1. otherwise H-covered 4H-SiC(000-1), reaction CH3* + H* → CH2* + H2(g) (elimination from an adsorbed fragment; the group's H leaves with the other site's H) at two neighbouring top atoms (C-CH3 and C-H), 0.98 nm² cell: transition-state theory on r²SCAN+rVV10 (remark: not checked against measurements) log10 of the rate constant of crossing the barrier in s⁻¹ (1100 °C) 1.3, log10 of the rate constant of crossing the barrier in s⁻¹ (1350 °C) 3.5, log10 of the rate constant of crossing the barrier in s⁻¹ (1600 °C) 5.1
2. gaseous Hf(NH3), name: amminehafnium: binary-encounter-Bethe (BEB) theory on Hartree-Fock orbitals with an ωB97M-V threshold (remark: not checked against measurements; Hartree-Fock's electronic state may differ from DFT's) electron-impact ionization rate coefficient (Maxwellian electrons, kT = 2 eV) 6.7e-15 m³/s, electron-impact ionization rate coefficient (Maxwellian electrons, kT = 3 eV) 2.2e-14 m³/s, electron-impact ionization rate coefficient (Maxwellian electrons, kT = 5 eV) 6.5e-14 m³/s, electron-impact ionization rate coefficient (Maxwellian electrons, kT = 10 eV) 1.7e-13 m³/s
3. the first intermediate in the aqueous cleavage of the Si-O bond of Si(OH)3-OH by HF with HCl, 3 further explicit waters, etchant at 1 mol/L, its parts already together, associative path; at this point: adduct: ωB97M-V/SMD//B3LYP-D4 Si-O Wiberg bond order (bond to the leaving group) 0.68, intrinsic atomic orbital charge on the central Si 1.93 e, intrinsic atomic orbital charge on the leaving O -0.88 e, Si-F Wiberg bond order (new bond) 0.49
4. O at an interstitial site in amorphous In-Ga oxide (In:Ga = 1:2 at. ratio), at a site where it relaxes in charge state 0 to a peroxide ion, with O–Ga bonds of 1.90 and 2.05 Å on one O and 1.97 and 2.01 Å on the other: DD-PBE0 (remark: a learned potential made the glass; not checked against measurements, and a related check on crystals missed; a single hole may be bound too weakly; one site in one model; includes a lasting rearrangement of the glass) effective correlation energy U -1.04 eV
5. reaction Si(SiH3)F2-SiH3 + HF (Si-Si cleavage, aqueous, Si cluster model), 4 additional explicit water molecules, 1 M etchant, associative mechanism: DLPNO-CCSD(T)/CBS//B3LYP-D4 plus ωB97M-V/SMD solvation (remark: this method missed its lab check; the change with temperature is unreliable) log10 of the Eyring rate per bond in s⁻¹ (80 °C, 1 mol/L of etchant) 0.0
6. bare C54-TiSi2(001), Si atom (in SiH2; bonded to 2 H, and to 2 Si and Ti of the surface) of reacted SiH2I2 (split into SiH2 (on Si and Ti) and 2 × I (on Ti)), coverage 0.64 per nm²: r²SCAN+rVV10 (remark: the thin slab distorts; the surface is metastable, as it has a lower form; other products may be lower) shortest bond length Si-H 1.49 Å, longest bond length Si-H 1.63 Å, bond length Si-Si (to the surface) 2.31 Å, bond length Si-Ti (to the surface) 2.66 Å, height above the adsorbate-free surface's top heavy atom 1.8 Å
7. amorphous In-Ga oxide (In:Ga = 3:1), O atom (bonded to 1 In and 2 Ga; 3.20 Å from the defect) at an O vacancy (charge 0; the missing O was bonded to 3 In and 1 Ga; nearest metals In at 1.9 Å, In at 2.2 Å, In at 2.5 Å, Ga at 3.1 Å and Ga at 3.5 Å): r²SCAN (remark: such values missed their lab check; a learned potential made the glass; it may ionize in a larger cell; includes a lasting rearrangement of the glass) quadrupole coupling C_Q of ¹⁷O 5.67 MHz, field-gradient asymmetry η 0.43
8. NiAl (CsCl type) (1 1 1) APB, Al-rich, displacement vector 1/2[1 -1 1]: r²SCAN (remark: not checked against measurements) antiphase boundary energy (at the chemical potential of elemental Al) 0.290 J/m²
9. slab model of the monoclinic HfO2 (001) surface (P21/c, free-standing, 6 cation layers), 2 HF adsorbed on each surface per 26 Å² cell: r²SCAN+rVV10 (remark: not checked against measurements; sensitive to the arrangement of H; the k-mesh can miss a band edge) electron affinity (from the bulk band edge, face with the higher vacuum level) 3.37 eV, electron affinity (from the bulk band edge, face with the lower vacuum level) 2.79 eV
10. the gas-phase reaction SiH3OCH(CH2N(CH3)2)(CH3) → Hdmap + SiH2, Hdmap: 1-dimethylamino-2-propanol: CCSD(T)//PBE0-D3(BJ) (remark: not checked against measurements) reaction enthalpy at 298 K 312.0 kJ/mol
11. NH3 adsorbed on Rh(111) precovered with 1.9 (EtCp) per nm², 1.57 nm² cell: r²SCAN+rVV10//rev-vdW-DF2 (remark: the same calculation in rev-vdW-DF2 missed its lab check on clean surfaces; the slab's lower magnetic state isn't used; the clean surface's cell may differ in width) change in adsorption energy from the clean surface (positive if weaker) 0.43 eV
12. amorphous multicomponent oxide with In, Ga and Zn cations in a mole ratio of 3:1:2, In atom (neighbours O at 2.06, 2.10, 2.11, 2.12 and 2.29 Å; nearest metal Ga at 3.06 Å; 2.41 Å from the defect) at an O vacancy (charge +2; the missing O was bonded to 3 In and 1 Zn; nearest metals In at 2.4 Å, In at 2.5 Å, In at 2.6 Å, Zn at 2.8 Å and In at 3.5 Å): LAK ΔSCF on r²SCAN geometries (remark: not checked against measurements; a learned potential made the glass; without the cell's charged background, about 0.2 eV higher per unit of positive charge) core-level In 3d binding-energy shift (relative to its element's mean in the defect-free film) -0.04 eV
13. gas-phase reaction PH2(nPr) → PH + C3H8: r²SCAN-D4//PBE0-D3(BJ) (remark: not checked against measurements) reaction enthalpy at 298 K 186.1 kJ/mol
14. Ni in #225, shear plane (111), shear direction [11-2], remaining stresses zero: PBEsol (remark: this method missed its lab check) ideal shear strength (first peak of the true stress) 6.12 GPa, ratio of the ideal strength to the shear modulus 0.073
15. the aqueous oxidation of the Si-Si bond of Si(SiH3)F2-SiH3 (a cluster model of silicon) by HOCl, 3 further explicit waters, etchant at 1 mol/L, multistep oxidation: r²SCAN-D4/SMD//B3LYP-D4 (remark: this method missed its lab check; in ωB97M-V/SMD it lies below a neighboring minimum, so is no barrier from that side) Gibbs energy of the first transition state relative to the separated reactants (Si-O forms and H transfer, 25 °C) 23.9 kJ/mol
16. InSb, Mo_i: r²SCAN+rVV10 with HSE06 band edges (remark: an unsure finite-size correction; a lower state may be missing; spin-orbit coupling matters here, and is left out; less sure for a partly filled d or f shell; a charge may not be stable; this method missed its lab check) transition level above valence band (+2/+1) 0.07 eV, transition level below conduction band (+2/+1) 0.29 eV
17. the gas-phase dissociation Ca(OH)⁺ → Ca⁺ + OH: ωB97M-V//ωB97X-D3(BJ) (remark: not checked against measurements) dissociation energy at 0 K 4.68 eV
18. first intermediate (INT1) of the MoO2(OH)-OMoO2OH + HF2⁻ reaction in water (Mo–O bond cleavage, cluster model of MoO3), 3 further explicit waters, etchant at 1 mol/L, a path on which the metal first binds the new group; at this point: with the bond whole and a new group other than water on the metal: B3LYP-D4/C-PCM Mo-O distance (bond to the leaving group) 1.897 Å, Mo-F distance (new bond) 1.940 Å, angle between the new bond and the bond to the leaving group 154 degrees
19. bare TiN(100), reaction Mo(PhEt)2 → C16H19Mo* + H* (by C-H scission, on the surface's metal atoms; Mo(PhEt)2 = bis(ethylbenzene)molybdenum) at a full inhibitor layer of acetylacetone (enol) (bound by Hacac → C5H7O2* + ½ H2; 3.4 per nm²), less one molecule per cell,, 1.78 nm² cell, gas at 10 Pa: transition-state theory on optB88-vdW//r²SCAN+rVV10 (remark: not checked against measurements; a product has no bond to the surface, and might desorb; assumes that the H is carried off; its electronic state is in doubt; with estimated vibrations) log10 of the net rate per site in s⁻¹, ignoring competing reactions (150 °C) -14.6, log10 of the net rate per site in s⁻¹, ignoring competing reactions (250 °C) -12.1, log10 of the net rate per site in s⁻¹, ignoring competing reactions (350 °C) -10.5
20. otherwise H-covered Si(001)-(2×1) with SB steps (nonrebonded), reaction SiH2Cl2(g) → SiHCl2* + H* (dissociative adsorption) at two neighbouring atoms of a step's edge (bare Si and bare Si), surface cell area 4.73 nm²: transition-state theory on rev-vdW-DF2//r²SCAN+rVV10 (remark: r2SCAN+rVV10 missed its lab check on barriers; a spin crossing wasn't calculated) log10 of the rate constant of crossing the barrier in s⁻¹ (from the adsorbed state, 800 °C) 11.7, log10 of the rate constant of crossing the barrier in s⁻¹ (from the adsorbed state, 1000 °C) 11.7
21. Al2O3 on (0001)-oriented GaN, O atom (bonded to 3 Al at 1.79 to 2.17 Å; 5.1 Å from the defect's centre; 4.7 Å into the amorphous Al2O3 from the interface at the N face (000-1) of GaN) at an O vacancy (charge 0; 4.8 Å into the amorphous Al2O3 from the interface at the Ga face (0001) of GaN) in a stack: HSE06 ΔSCF (remark: atoms' shifts narrowly missed their lab check; one small model of the interface; the glass has partly ordered) core-level O 1s binding-energy shift (relative to the same atom without the defect) -0.03 eV
22. α-AlF3(01-12) with one added AlF3 unit, reaction Al* + F* + CH4(g) → Al(CH3)* + HF(g) at the added Al atom (originally bonded to 5 F), 1.92 nm² cell: rev-vdW-DF2//r²SCAN+rVV10 (remark: not checked against measurements) reaction energy of the ligand's uptake 1.73 eV
23. AlN, P_N, charge 0, atom: P with 4 Al at 2.18 to 2.22 Å, part of the defect: HSE06 ΔSCF on r²SCAN geometries (remark: such values missed their lab check, which had only other elements) core-level P 2p binding-energy shift (relative to P on Al's site at charge +2) -7.66 eV
24. wurtzite InN in P63mc, Zn on In's site, with the pure elements as reservoirs: HSE06 (remark: an unsure finite-size correction; not checked against measurements) formation energy with Fermi level in mid gap 1.79 eV, most stable charge with Fermi level in mid gap -1 e, formation energy with Fermi level at valence band top (charge 0) 1.85 eV, formation energy with Fermi level at valence band top (charge -1) 2.13 eV